DFT results

Ag2AsMgS4 (space group I-4, tetragonal), neutral arsenic monovacancy (V(As)), 32 atoms per supercell, pure elements as reference by LDA (remark: doubtful: it includes the strain energy of another functional's geometry) -> formation energy 2.9 eV
BaO5SiZr (space group C2/c, monoclinic), neutral oxygen monovacancy (V(O)) (site 2 of 3), 32 atoms per supercell, pure elements as reference by TM (remark: doubtful: it includes the strain energy of another functional's geometry) -> formation energy 6.1 eV
Al2Ge2O7 (space group P21/m), neutral Ge vacancy (site 1 of 2), 44-atom cell, from the pure elements by LDA (remark: doubtful: it includes the strain energy of another functional's geometry) -> formation energy 10.0 eV
CaLa3Se4 (space group Pm-3m, cubic), neutral xenon at an interstitial site (Xe(i)), 32 atoms per supercell, pure elements as reference by PBEsol -> formation energy 6.2 eV
GaPt4Sn (space group P4/mmm, tetragonal), neutral platinum antisite on the gallium site (Pt(Ga)), 24 atoms per supercell, pure elements as reference by PBEsol -> formation energy 2.9 eV
BC3Hf4 (space group Pm-3m, cubic), neutral hafnium monovacancy (V(Hf)) (next to 2 B and 4 C), 32 atoms per supercell, pure elements as reference by PBEsol -> formation energy 9.0 eV
Se4SnZn2 (space group P-42m, tetragonal), neutral tin monovacancy (V(Sn)), 28 atoms per supercell, pure elements as reference by HSE06 (remark: doubtful: it includes the strain energy of another functional's geometry) -> formation energy 2.6 eV
CoIn5Yb (space group P4/mmm, tetragonal), neutral ytterbium monovacancy (V(Yb)), 28 atoms per supercell, pure elements as reference by PBEsol -> formation energy 2.3 eV
Mo2S8TiW (space group Imm2, orthorhombic), neutral titanium antisite on the molybdenum site (Ti(Mo)), 24 atoms per supercell, pure elements as reference by r2SCAN (remark: doubtful: it includes the strain energy of another functional's geometry) -> formation energy -0.3 eV
CaClO, neutral chlorine monovacancy (V(Cl)) in a sheet, 24 atoms per supercell, pure elements as reference by LDA (remark: doubtful: it includes the strain energy of another functional's geometry) -> formation energy 2.9 eV
AgIn2Sr (space group Cmcm, orthorhombic), neutral silver monovacancy (V(Ag)), 32 atoms per supercell, pure elements as reference by HSE06 (remark: doubtful: it includes the strain energy of another functional's geometry) -> formation energy 1.0 eV
In3AlSb4 (space group Amm2), neutral Al-on-In antisite (site 2 of 2), 32-atom cell, from the pure elements by MACE-MPA-0 (machine-learned potential) -> formation energy 0.0 eV
AuGaTe2 (space group P1, triclinic), neutral tellurium monovacancy (V(Te)) (site 4 of 4), 32 atoms per supercell, pure elements as reference by N12 (remark: doubtful: it includes the strain energy of another functional's geometry) -> formation energy 1.1 eV
Ba3O7Sc2 (space group I4/mmm, tetragonal), neutral lithium at an interstitial site (Li(i)), 60 atoms per supercell, pure elements as reference by MS1 (remark: doubtful: it includes the strain energy of another functional's geometry) -> formation energy -2.3 eV
InMgRh2 (space group P4/mmm, tetragonal), neutral magnesium monovacancy (V(Mg)), 32 atoms per supercell, pure elements as reference by HSE06 (remark: doubtful: it includes the strain energy of another functional's geometry) -> formation energy 3.9 eV
CaMg8Al4 (space group C2/m), neutral Mg-on-Al antisite, 26-atom cell, from the pure elements by MS-B86bl (remark: doubtful: it includes the strain energy of another functional's geometry) -> formation energy 0.3 eV